First-principles data

rock-salt lead telluride, mobile holes (h⁺) | HSE06 + SOC | 300 K Seebeck coefficient when doped to 1e+18 carriers per cubic centimeter 293 uV/K | 300 K Seebeck coefficient when doped to 1e+19 carriers per cubic centimeter 147 uV/K | 300 K Seebeck coefficient when doped to 1e+20 carriers per cubic centimeter 133 uV/K | 300 K Seebeck coefficient when doped to 1e+21 carriers per cubic centimeter 49 uV/K
21R-silicon carbide, mobile holes (h⁺) | r2SCAN + SOC | 300 K Seebeck coefficient when doped to 1e+18 carriers per cubic centimeter 605 uV/K | 300 K Seebeck coefficient when doped to 1e+19 carriers per cubic centimeter 407 uV/K | 300 K Seebeck coefficient when doped to 1e+20 carriers per cubic centimeter 214 uV/K | 300 K Seebeck coefficient when doped to 1e+21 carriers per cubic centimeter 63 uV/K
half-Heusler NiScSb, n-type conduction | HSE06 + SOC | 300 K Seebeck coefficient when doped to 1e+18 carriers per cubic centimeter -580 uV/K | 300 K Seebeck coefficient when doped to 1e+19 carriers per cubic centimeter -385 uV/K | 300 K Seebeck coefficient when doped to 1e+20 carriers per cubic centimeter -194 uV/K | 300 K Seebeck coefficient when doped to 1e+21 carriers per cubic centimeter -53 uV/K
Sn₂In₂CuAgS₈ in #44, mobile holes (h⁺) | r2SCAN + SOC (remark: The undoped crystal's own electrons and holes change the coefficient by 10 μV/K or more up to 10¹⁸ per cm³ at 600 K and up to 10¹⁹ at 900 K, and the second set's often at heavier doping and lower temperature too. Those values, of which some even have their sign reversed, hang on the gap, and on giving electrons and holes the same relaxation time. r2SCAN usually makes a gap too narrow. HSE06 gives these bands a gap of 1.38 eV) | 300 K Seebeck coefficient when doped to 1e+18 carriers per cubic centimeter 730 uV/K | 300 K Seebeck coefficient when doped to 1e+19 carriers per cubic centimeter 532 uV/K | 300 K Seebeck coefficient when doped to 1e+20 carriers per cubic centimeter 334 uV/K | 300 K Seebeck coefficient when doped to 1e+21 carriers per cubic centimeter 140 uV/K
Ca2GeSe3 in Immm, holes | r2SCAN + SOC | 300 K Seebeck coefficient when doped to 1e+18 carriers per cubic centimeter 641 uV/K | 300 K Seebeck coefficient when doped to 1e+19 carriers per cubic centimeter 443 uV/K | 300 K Seebeck coefficient when doped to 1e+20 carriers per cubic centimeter 250 uV/K | 300 K Seebeck coefficient when doped to 1e+21 carriers per cubic centimeter 65 uV/K
Be₂Ge₂As₃P in #5, n-type conduction | r2SCAN + SOC (remark: The undoped crystal's own electrons and holes change the coefficient by 10 μV/K or more up to 10¹⁸ per cm³ at 900 K, and the second set's often at heavier doping and lower temperature too. Those values hang on the gap, and on giving electrons and holes the same relaxation time. r2SCAN usually makes a gap too narrow. HSE06 gives these bands a gap of 1.24 eV) | 300 K Seebeck coefficient when doped to 1e+18 carriers per cubic centimeter -418 uV/K | 300 K Seebeck coefficient when doped to 1e+19 carriers per cubic centimeter -230 uV/K | 300 K Seebeck coefficient when doped to 1e+20 carriers per cubic centimeter -87 uV/K | 300 K Seebeck coefficient when doped to 1e+21 carriers per cubic centimeter -36 uV/K
Bi₂GeO₅ in #36, mobile holes (h⁺) | r2SCAN + SOC | 300 K Seebeck coefficient when doped to 1e+18 carriers per cubic centimeter 617 uV/K | 300 K Seebeck coefficient when doped to 1e+19 carriers per cubic centimeter 420 uV/K | 300 K Seebeck coefficient when doped to 1e+20 carriers per cubic centimeter 229 uV/K | 300 K Seebeck coefficient when doped to 1e+21 carriers per cubic centimeter 91 uV/K
Sr₂BaO₃ in #71, n-type conduction | HSE06 + SOC | 300 K Seebeck coefficient when doped to 1e+18 carriers per cubic centimeter -486 uV/K | 300 K Seebeck coefficient when doped to 1e+19 carriers per cubic centimeter -296 uV/K | 300 K Seebeck coefficient when doped to 1e+20 carriers per cubic centimeter -136 uV/K | 300 K Seebeck coefficient when doped to 1e+21 carriers per cubic centimeter -35 uV/K
majindeite (Mo₃Mg₂O₈), n-type conduction | HSE06 + SOC | 300 K Seebeck coefficient when doped to 1e+18 carriers per cubic centimeter -718 uV/K | 300 K Seebeck coefficient when doped to 1e+19 carriers per cubic centimeter -519 uV/K | 300 K Seebeck coefficient when doped to 1e+20 carriers per cubic centimeter -323 uV/K | 300 K Seebeck coefficient when doped to 1e+21 carriers per cubic centimeter -145 uV/K
Pt₃MgO₆ in #65, mobile holes (h⁺) | r2SCAN + SOC (remark: The undoped crystal's own electrons and holes change the coefficient by 10 μV/K or more up to 10¹⁹ per cm³ at 600 K and up to 10²⁰ at 900 K, and the second set's often at heavier doping and lower temperature too. Those values hang on the gap, and on giving electrons and holes the same relaxation time. r2SCAN usually makes a gap too narrow. HSE06 gives these bands a gap of 1.21 eV) | 300 K Seebeck coefficient when doped to 1e+18 carriers per cubic centimeter 684 uV/K | 300 K Seebeck coefficient when doped to 1e+19 carriers per cubic centimeter 485 uV/K | 300 K Seebeck coefficient when doped to 1e+20 carriers per cubic centimeter 285 uV/K | 300 K Seebeck coefficient when doped to 1e+21 carriers per cubic centimeter 72 uV/K
ScAgSrSe₃ in #11, n-type conduction | r2SCAN + SOC (remark: The undoped crystal's own electrons and holes change the coefficient by 10 μV/K or more up to 10¹⁸ per cm³ at 900 K, and the second set's often at heavier doping and lower temperature too. Those values hang on the gap, and on giving electrons and holes the same relaxation time. r2SCAN usually makes a gap too narrow. HSE06 gives these bands a gap of 1.40 eV) | 300 K Seebeck coefficient when doped to 1e+18 carriers per cubic centimeter -453 uV/K | 300 K Seebeck coefficient when doped to 1e+19 carriers per cubic centimeter -260 uV/K | 300 K Seebeck coefficient when doped to 1e+20 carriers per cubic centimeter -99 uV/K | 300 K Seebeck coefficient when doped to 1e+21 carriers per cubic centimeter -22 uV/K
Li₈N₂Se in #109, n-type conduction | HSE06 + SOC | 300 K Seebeck coefficient when doped to 1e+18 carriers per cubic centimeter -355 uV/K | 300 K Seebeck coefficient when doped to 1e+19 carriers per cubic centimeter -170 uV/K | 300 K Seebeck coefficient when doped to 1e+20 carriers per cubic centimeter -49 uV/K
Ga₂SrSb₂O₇ in #155, mobile holes (h⁺) | r2SCAN + SOC | 300 K Seebeck coefficient when doped to 1e+18 carriers per cubic centimeter 660 uV/K | 300 K Seebeck coefficient when doped to 1e+19 carriers per cubic centimeter 463 uV/K | 300 K Seebeck coefficient when doped to 1e+20 carriers per cubic centimeter 282 uV/K | 300 K Seebeck coefficient when doped to 1e+21 carriers per cubic centimeter 146 uV/K
orthorhombic AgTaO3 in Cmcm, holes | r2SCAN + SOC | 300 K Seebeck coefficient when doped to 1e+18 carriers per cubic centimeter 640 uV/K | 300 K Seebeck coefficient when doped to 1e+19 carriers per cubic centimeter 445 uV/K | 300 K Seebeck coefficient when doped to 1e+20 carriers per cubic centimeter 273 uV/K | 300 K Seebeck coefficient when doped to 1e+21 carriers per cubic centimeter 162 uV/K
rutile TiO2 in P42/mnm, electrons | r2SCAN + SOC | 300 K Seebeck coefficient when doped to 1e+18 carriers per cubic centimeter -710 uV/K | 300 K Seebeck coefficient when doped to 1e+19 carriers per cubic centimeter -513 uV/K | 300 K Seebeck coefficient when doped to 1e+20 carriers per cubic centimeter -324 uV/K | 300 K Seebeck coefficient when doped to 1e+21 carriers per cubic centimeter -154 uV/K
Bi₂Ag₂O₂SeS in #99, n-type conduction | r2SCAN + SOC (remark: The undoped crystal's own electrons and holes change the coefficient by 10 μV/K or more up to 10¹⁸ per cm³ at 600 K and up to 10¹⁹ at 900 K, and the second set's often at heavier doping and lower temperature too. Those values hang on the gap, and on giving electrons and holes the same relaxation time. r2SCAN usually makes a gap too narrow. HSE06 gives these bands a gap of 0.92 eV) | 300 K Seebeck coefficient when doped to 1e+18 carriers per cubic centimeter -318 uV/K | 300 K Seebeck coefficient when doped to 1e+19 carriers per cubic centimeter -142 uV/K | 300 K Seebeck coefficient when doped to 1e+20 carriers per cubic centimeter -56 uV/K
IrSmSi₃ in #107, n-type conduction | HSE06 | 300 K Seebeck coefficient when doped to 1e+18 carriers per cubic centimeter 4 uV/K | 300 K Seebeck coefficient when doped to 1e+19 carriers per cubic centimeter 4 uV/K | 300 K Seebeck coefficient when doped to 1e+20 carriers per cubic centimeter 4 uV/K | 300 K Seebeck coefficient when doped to 1e+21 carriers per cubic centimeter 4 uV/K
Ba₂C₄O₄N₄ in #2, n-type conduction | HSE06 + SOC | 300 K Seebeck coefficient when doped to 1e+18 carriers per cubic centimeter -610 uV/K | 300 K Seebeck coefficient when doped to 1e+19 carriers per cubic centimeter -412 uV/K | 300 K Seebeck coefficient when doped to 1e+20 carriers per cubic centimeter -220 uV/K | 300 K Seebeck coefficient when doped to 1e+21 carriers per cubic centimeter -56 uV/K
half-Heusler BiRhZr, mobile holes (h⁺) | HSE06 + SOC | 300 K Seebeck coefficient when doped to 1e+18 carriers per cubic centimeter 493 uV/K | 300 K Seebeck coefficient when doped to 1e+19 carriers per cubic centimeter 298 uV/K | 300 K Seebeck coefficient when doped to 1e+20 carriers per cubic centimeter 128 uV/K | 300 K Seebeck coefficient when doped to 1e+21 carriers per cubic centimeter 36 uV/K
ErO₂H₂Cl in #11, n-type conduction | HSE06 | 300 K Seebeck coefficient when doped to 1e+18 carriers per cubic centimeter -489 uV/K | 300 K Seebeck coefficient when doped to 1e+19 carriers per cubic centimeter -294 uV/K | 300 K Seebeck coefficient when doped to 1e+20 carriers per cubic centimeter -122 uV/K | 300 K Seebeck coefficient when doped to 1e+21 carriers per cubic centimeter -39 uV/K
alpha-cristobalite aluminum phosphate, n-type conduction | r2SCAN + SOC | 300 K Seebeck coefficient when doped to 1e+18 carriers per cubic centimeter -416 uV/K | 300 K Seebeck coefficient when doped to 1e+19 carriers per cubic centimeter -224 uV/K | 300 K Seebeck coefficient when doped to 1e+20 carriers per cubic centimeter -74 uV/K
wurtz-stannite CdCu₂SiS₄, mobile holes (h⁺) | r2SCAN + SOC | 300 K Seebeck coefficient when doped to 1e+18 carriers per cubic centimeter 542 uV/K | 300 K Seebeck coefficient when doped to 1e+19 carriers per cubic centimeter 347 uV/K | 300 K Seebeck coefficient when doped to 1e+20 carriers per cubic centimeter 176 uV/K | 300 K Seebeck coefficient when doped to 1e+21 carriers per cubic centimeter 83 uV/K
hexagonal BiRb₃, n-type conduction | HSE06 + SOC | 300 K Seebeck coefficient when doped to 1e+18 carriers per cubic centimeter -51 uV/K | 300 K Seebeck coefficient when doped to 1e+19 carriers per cubic centimeter -55 uV/K
HgCd2Se3 in Cc, holes | HSE06 + SOC | 300 K Seebeck coefficient when doped to 1e+18 carriers per cubic centimeter 491 uV/K | 300 K Seebeck coefficient when doped to 1e+19 carriers per cubic centimeter 296 uV/K | 300 K Seebeck coefficient when doped to 1e+20 carriers per cubic centimeter 125 uV/K | 300 K Seebeck coefficient when doped to 1e+21 carriers per cubic centimeter 44 uV/K
Hg₂Ag₂BaO₄ in #125, n-type conduction | r2SCAN + SOC | 300 K Seebeck coefficient when doped to 1e+18 carriers per cubic centimeter -349 uV/K | 300 K Seebeck coefficient when doped to 1e+19 carriers per cubic centimeter -165 uV/K | 300 K Seebeck coefficient when doped to 1e+20 carriers per cubic centimeter -47 uV/K
SrNaP in #189, n-type conduction | HSE06 + SOC | 300 K Seebeck coefficient when doped to 1e+18 carriers per cubic centimeter -321 uV/K | 300 K Seebeck coefficient when doped to 1e+19 carriers per cubic centimeter -149 uV/K | 300 K Seebeck coefficient when doped to 1e+20 carriers per cubic centimeter -68 uV/K
ScAuSrSe₃ in #11, n-type conduction | HSE06 + SOC | 300 K Seebeck coefficient when doped to 1e+18 carriers per cubic centimeter -402 uV/K | 300 K Seebeck coefficient when doped to 1e+19 carriers per cubic centimeter -222 uV/K | 300 K Seebeck coefficient when doped to 1e+20 carriers per cubic centimeter -85 uV/K
brannerite-type magnesium metavanadate in #12, mobile holes (h⁺) | r2SCAN + SOC | 300 K Seebeck coefficient when doped to 1e+18 carriers per cubic centimeter 723 uV/K | 300 K Seebeck coefficient when doped to 1e+19 carriers per cubic centimeter 524 uV/K | 300 K Seebeck coefficient when doped to 1e+20 carriers per cubic centimeter 327 uV/K | 300 K Seebeck coefficient when doped to 1e+21 carriers per cubic centimeter 139 uV/K
Nb2O3 in C2/c, holes | HSE06 + SOC | 300 K Seebeck coefficient when doped to 1e+18 carriers per cubic centimeter 1 uV/K | 300 K Seebeck coefficient when doped to 1e+19 carriers per cubic centimeter 1 uV/K | 300 K Seebeck coefficient when doped to 1e+20 carriers per cubic centimeter 1 uV/K | 300 K Seebeck coefficient when doped to 1e+21 carriers per cubic centimeter -1 uV/K
TiCa₂SiO₆ in #225, n-type conduction | HSE06 + SOC | 300 K Seebeck coefficient when doped to 1e+18 carriers per cubic centimeter -648 uV/K | 300 K Seebeck coefficient when doped to 1e+19 carriers per cubic centimeter -450 uV/K | 300 K Seebeck coefficient when doped to 1e+20 carriers per cubic centimeter -258 uV/K | 300 K Seebeck coefficient when doped to 1e+21 carriers per cubic centimeter -104 uV/K
Al₂CaTe₄ in #125, n-type conduction | r2SCAN + SOC | 300 K Seebeck coefficient when doped to 1e+18 carriers per cubic centimeter -340 uV/K | 300 K Seebeck coefficient when doped to 1e+19 carriers per cubic centimeter -163 uV/K | 300 K Seebeck coefficient when doped to 1e+20 carriers per cubic centimeter -72 uV/K
ordered Sr₀.₇₅Ca₀.₂₅O in #65, n-type conduction | r2SCAN + SOC | 300 K Seebeck coefficient when doped to 1e+18 carriers per cubic centimeter -500 uV/K | 300 K Seebeck coefficient when doped to 1e+19 carriers per cubic centimeter -308 uV/K | 300 K Seebeck coefficient when doped to 1e+20 carriers per cubic centimeter -141 uV/K | 300 K Seebeck coefficient when doped to 1e+21 carriers per cubic centimeter -38 uV/K